Calculated properties

bare (0001)-oriented ruthenium surface, ordered monolayer of the amine C18H39N (R-NH2 → RNH2*, R = octadecyl)
functional: optB88-vdW on rev-vdW-DF2 geometries
remark: this kind of calculation missed its lab check
most stable coverage by energy per molecule (among 3.97, 4.54 and 5.29): 3.97 molecules/nm²

diamond (C), C_i, total magnetization (μB): 1 for q = -1, 0 for q = -2, metastable minimum for q = -2
functional: r²SCAN
remark: one charge would lose its carrier to a band; this method missed its lab check
(-1/-2) thermodynamic transition level above the valence band edge: 4.73 eV
(-1/-2) thermodynamic transition level below the conduction band edge: -0.37 eV